Simulation summary

[r2SCAN with half a core hole] indium gallium oxide (amorphous, 1 In per 5 Ga), O atom (neighbours Ga at 1.82 Å (which has 5 O), Ga at 2.07 Å (6 O), In at 2.08 Å (5 O)), defect-free, melt-quenched sample 1, broadened by 1 eV, energy scale aligned to the experimental peak of ZnO (remark: not checked against measurements; a learned potential made the glass): peak cross-section of the O K-edge absorption (1st of 2 peaks) = 0.79 Mb, peak cross-section of the O K-edge absorption (2nd of 2 peaks) = 1.23 Mb